Calculations on a lead-on-aluminum substitution (Pb_Al) (14-fold site) in PtNi2Al3 (P4/mmm) (1 in 12) with DFT (LDA) yield an electronic density of states near the Fermi level (within about 0.4 eV) of 0.390 states/eV per atom.
With HISS, we obtain for a neutral magnesium-site vacancy (V_Mg) in Mg2PdZn5 (I4/mmm) (32-atom cell) an electronic density of states near the Fermi level (within about 0.4 eV) of 0.244 states/eV per atom.
With DFT (LDA), we obtain for a bromine-on-sulfur substitution (Br_S) (site 1 of 7) in Nb2Mo2S7Se (P3m1) (1 in 21) an electronic density of states near the Fermi level (within about 0.4 eV) of 0.349 states/eV per atom.
Calculations on a neutral Rh vacancy in LaRh2Zn3 (P6/mmm) (36-atom cell) with DFT-PBEsol yield an electronic density of states near the Fermi level (within about 0.4 eV) of 0.543 states/eV per atom.